{"formula": "ilmenite NbLiO3", "case": "Ne substitutional on Li (Ne_{Li})", "xc": "the study of a defect in HSE06 (with r2SCAN's lattice and size correction)", "E_C − E_D (HSE06) [eV]": 4.10, "HSE06 defect acceptor level above the VBM [eV]": 1.52, "deepest defect transition level measured from the nearer of the VBM and CBM (HSE06) [eV]": 1.52}
{"formula": "β-SnS", "case": "Sb substitutional on Sn (Sb_{Sn})", "xc": "a hydrogen-like model (on r2SCAN+rVV10's band mass)", "remark": "a hydrogen-like estimate", "E_C − E_D (HSE06) [eV]": 0.00, "deepest defect transition level measured from the nearer of the VBM and CBM (HSE06) [eV]": 0.00}
{"formula": "BaMo3O10", "sg": "P21/c", "case": "Ta on Mo's site", "xc": "the study of a defect in HSE06 (with r2SCAN's lattice and size correction)", "E_C − E_D (HSE06) [eV]": 2.18, "HSE06 defect acceptor level above the VBM [eV]": 1.71, "deepest defect transition level measured from the nearer of the VBM and CBM (HSE06) [eV]": 1.71}
{"formula": "SbAsSe3", "sg": "Pnma, orthorhombic", "case": "Mo substitutional on As (Mo_{As})", "xc": "the study of a defect in HSE06 (with r2SCAN+rVV10's lattice and size correction)", "E_C − E_D (HSE06) [eV]": 0.72, "deepest defect transition level measured from the nearer of the VBM and CBM (HSE06) [eV]": 0.27}
{"formula": "Ca2Ge7O16", "sg": "P-4b2, tetragonal", "case": "Mn substitutional on Ca (Mn_{Ca})", "xc": "the study of a defect in HSE06 (with r2SCAN's lattice and size correction)", "E_C − E_D (HSE06) [eV]": 3.93, "deepest defect transition level measured from the nearer of the VBM and CBM (HSE06) [eV]": 1.18}
{"formula": "BiLuO4", "sg": "P2/c, monoclinic", "case": "Nb substitutional on Lu (Nb_{Lu})", "xc": "a hydrogen-like model (on r2SCAN's band mass)", "remark": "a hydrogen-like estimate", "E_C − E_D (HSE06) [eV]": 0.00, "deepest defect transition level measured from the nearer of the VBM and CBM (HSE06) [eV]": 0.01}
{"formula": "Zr7O11N2", "sg": "P1, triclinic", "case": "W substitutional on Zr (W_{Zr})", "xc": "the study of a defect in HSE06 (with r2SCAN's lattice and size correction)", "E_C − E_D (HSE06) [eV]": 0.91, "HSE06 defect acceptor level above the VBM [eV]": 3.67, "deepest defect transition level measured from the nearer of the VBM and CBM (HSE06) [eV]": 1.42}
{"formula": "Be2ZnSe3", "sg": "Cc, monoclinic", "case": "Ge substitutional on Zn (Ge_{Zn})", "xc": "the study of a defect in HSE06 (with r2SCAN's lattice and size correction)", "E_C − E_D (HSE06) [eV]": 2.08, "HSE06 defect acceptor level above the VBM [eV]": 3.23, "deepest defect transition level measured from the nearer of the VBM and CBM (HSE06) [eV]": 1.44}
{"formula": "TiS2", "sg": "R-3m, rhombohedral", "case": "Se interstitial (Se_{i})", "xc": "a hydrogen-like model (on r2SCAN+rVV10's band mass)", "remark": "a hydrogen-like estimate", "E_C − E_D (HSE06) [eV]": 0.00, "deepest defect transition level measured from the nearer of the VBM and CBM (HSE06) [eV]": 0.02}
{"formula": "Ga5Lu3O12", "sg": "Ia-3d, cubic", "case": "Nb substitutional on Lu (Nb_{Lu})", "xc": "the study of a defect in HSE06 (with r2SCAN's lattice and size correction)", "E_C − E_D (HSE06) [eV]": 1.48, "deepest defect transition level measured from the nearer of the VBM and CBM (HSE06) [eV]": 2.61}
{"formula": "InF", "sg": "Pbcm", "case": "O on F's site", "xc": "the study of a defect in HSE06 (with r2SCAN+rVV10's lattice and size correction)", "E_C − E_D (HSE06) [eV]": 0.83, "HSE06 defect acceptor level above the VBM [eV]": 0.05, "deepest defect transition level measured from the nearer of the VBM and CBM (HSE06) [eV]": 0.05}
{"formula": "CdHgTeSe", "sg": "R3m, rhombohedral", "case": "vacancy on the Te sublattice (V_{Te})", "xc": "the study of a defect in HSE06 (with r2SCAN+rVV10's lattice and size correction)", "E_C − E_D (HSE06) [eV]": 0.08, "deepest defect transition level measured from the nearer of the VBM and CBM (HSE06) [eV]": 0.08}
{"formula": "Ag3Ge5P6", "sg": "I-43m, cubic", "case": "H interstitial (H_{i})", "xc": "a hydrogen-like model (on r2SCAN's band mass)", "remark": "a hydrogen-like estimate", "E_C − E_D (HSE06) [eV]": 0.01, "deepest defect transition level measured from the nearer of the VBM and CBM (HSE06) [eV]": 0.01}
{"formula": "As2Te2S", "sg": "R-3m", "case": "Cl on S's site", "xc": "a hydrogen-like model (on r2SCAN+rVV10's band mass)", "remark": "a hydrogen-like estimate", "E_C − E_D (HSE06) [eV]": 0.00, "deepest defect transition level measured from the nearer of the VBM and CBM (HSE06) [eV]": 0.00}
{"formula": "Cd2HgS3", "sg": "Cc, monoclinic", "case": "Li substitutional on Hg (Li_{Hg})", "xc": "the study of a defect in HSE06 (with r2SCAN+rVV10's lattice and size correction)", "E_C − E_D (HSE06) [eV]": 1.19, "HSE06 defect acceptor level above the VBM [eV]": 0.33, "deepest defect transition level measured from the nearer of the VBM and CBM (HSE06) [eV]": 0.33}
{"formula": "U2CaSrO8", "sg": "R-3m, rhombohedral", "case": "Lu substitutional on Ca (Lu_{Ca})", "xc": "the study of a defect in HSE06 (with r2SCAN's lattice and size correction)", "E_C − E_D (HSE06) [eV]": 1.07, "deepest defect transition level measured from the nearer of the VBM and CBM (HSE06) [eV]": 1.07}
{"formula": "C6O3N6", "sg": "P6_3/m, hexagonal", "case": "Sb substitutional on C (Sb_{C})", "xc": "the study of a defect in HSE06 (with r2SCAN+rVV10's lattice and size correction)", "E_C − E_D (HSE06) [eV]": 1.58, "HSE06 defect acceptor level above the VBM [eV]": 3.10, "deepest defect transition level measured from the nearer of the VBM and CBM (HSE06) [eV]": 1.58}
{"formula": "WSc6O12", "sg": "R-3, rhombohedral", "case": "Mo substitutional on Sc (Mo_{Sc})", "xc": "the study of a defect in HSE06 (with r2SCAN's lattice and size correction)", "E_C − E_D (HSE06) [eV]": 1.07, "HSE06 defect acceptor level above the VBM [eV]": 4.03, "deepest defect transition level measured from the nearer of the VBM and CBM (HSE06) [eV]": 2.30}
{"formula": "P4O3S6", "sg": "P2_1/m, monoclinic", "case": "Cr substitutional on P (Cr_{P})", "xc": "the study of a defect in HSE06 (with r2SCAN+rVV10's lattice and size correction)", "E_C − E_D (HSE06) [eV]": 3.80, "HSE06 defect acceptor level above the VBM [eV]": 2.42, "deepest defect transition level measured from the nearer of the VBM and CBM (HSE06) [eV]": 1.78}
{"formula": "Sn2Be2AsP3", "sg": "C2, monoclinic", "case": "S substitutional on P (S_{P})", "xc": "the study of a defect in HSE06 (with r2SCAN's lattice and size correction)", "E_C − E_D (HSE06) [eV]": 0.14, "HSE06 defect acceptor level above the VBM [eV]": 1.43, "deepest defect transition level measured from the nearer of the VBM and CBM (HSE06) [eV]": 0.14}
{"formula": "BiGa2P", "sg": "I-42d, tetragonal", "case": "Te substitutional on P (Te_{P})", "xc": "a hydrogen-like model (on r2SCAN+rVV10's band mass)", "remark": "a hydrogen-like estimate", "E_C − E_D (HSE06) [eV]": 0.00, "deepest defect transition level measured from the nearer of the VBM and CBM (HSE06) [eV]": 0.00}
{"formula": "Cu3Ag3P2S8", "sg": "P1, triclinic", "case": "C interstitial (C_{i})", "xc": "the study of a defect in HSE06 (in r2SCAN's lattice)", "E_C − E_D (HSE06) [eV]": 2.04, "HSE06 defect acceptor level above the VBM [eV]": 1.28, "deepest defect transition level measured from the nearer of the VBM and CBM (HSE06) [eV]": 1.15}
{"formula": "GaZn2O2N", "sg": "Cmc2_1, orthorhombic", "case": "F interstitial (F_{i})", "xc": "the study of a defect in HSE06 (with r2SCAN's lattice and size correction)", "E_C − E_D (HSE06) [eV]": 1.35, "HSE06 defect acceptor level above the VBM [eV]": 1.28, "deepest defect transition level measured from the nearer of the VBM and CBM (HSE06) [eV]": 1.28}
{"formula": "beta-Si3N4", "sg": "P63/m", "case": "Sb on Si's site", "xc": "the study of a defect in HSE06 (with r2SCAN's lattice and size correction)", "E_C − E_D (HSE06) [eV]": 2.83, "HSE06 defect acceptor level above the VBM [eV]": 2.94, "deepest defect transition level measured from the nearer of the VBM and CBM (HSE06) [eV]": 2.83}
{"formula": "BeGeAsP", "sg": "Cc", "case": "Ga on Be's site", "xc": "a hydrogen-like model (on r2SCAN's band mass)", "remark": "a hydrogen-like estimate", "E_C − E_D (HSE06) [eV]": 0.04, "deepest defect transition level measured from the nearer of the VBM and CBM (HSE06) [eV]": 0.04}
{"formula": "BiSbS3", "sg": "Pnma, orthorhombic", "case": "Ti substitutional on Bi (Ti_{Bi})", "xc": "the study of a defect in HSE06 (with r2SCAN+rVV10's lattice and size correction)", "E_C − E_D (HSE06) [eV]": 0.56, "deepest defect transition level measured from the nearer of the VBM and CBM (HSE06) [eV]": 0.56}
{"formula": "ilmenite-type ZnTiO3", "sg": "R-3", "case": "Cr on Zn's site", "xc": "the study of a defect in HSE06 (with r2SCAN's lattice and size correction)", "E_C − E_D (HSE06) [eV]": 0.79, "HSE06 defect acceptor level above the VBM [eV]": 4.15, "deepest defect transition level measured from the nearer of the VBM and CBM (HSE06) [eV]": 1.02}
{"formula": "luzonite AlGa3As4", "sg": "P-43m, cubic", "case": "N substitutional on Al (N_{Al})", "xc": "the study of a defect in HSE06 (with r2SCAN's lattice and size correction)", "E_C − E_D (HSE06) [eV]": 1.22, "HSE06 defect acceptor level above the VBM [eV]": 1.14, "deepest defect transition level measured from the nearer of the VBM and CBM (HSE06) [eV]": 0.52}
{"formula": "V2ErNa3O8", "sg": "P2_1/c, monoclinic", "case": "Sr substitutional on Na (Sr_{Na})", "xc": "the study of a defect in HSE06 (with r2SCAN's lattice and size correction)", "remark": "4f levels left out", "E_C − E_D (HSE06) [eV]": 1.23, "deepest defect transition level measured from the nearer of the VBM and CBM (HSE06) [eV]": 1.23}
{"formula": "Ho3ONSe2", "sg": "C2/m, monoclinic", "case": "Mg interstitial (Mg_{i})", "xc": "the study of a defect in HSE06 (with r2SCAN's lattice and size correction)", "remark": "4f levels left out", "E_C − E_D (HSE06) [eV]": 0.19, "HSE06 defect acceptor level above the VBM [eV]": 2.80, "deepest defect transition level measured from the nearer of the VBM and CBM (HSE06) [eV]": 0.42}
{"formula": "Ca3Ti2O7", "sg": "Cmc21", "case": "Sn on Ca's site", "xc": "the study of a defect in HSE06 (with r2SCAN's lattice and size correction)", "E_C − E_D (HSE06) [eV]": 0.62, "deepest defect transition level measured from the nearer of the VBM and CBM (HSE06) [eV]": 0.62}
{"formula": "Ag4CdGe2S7", "sg": "Cc", "case": "interstitial Cl", "xc": "the study of a defect in HSE06 (with r2SCAN's lattice and size correction)", "E_C − E_D (HSE06) [eV]": 0.83, "HSE06 defect acceptor level above the VBM [eV]": 1.07, "deepest defect transition level measured from the nearer of the VBM and CBM (HSE06) [eV]": 0.83}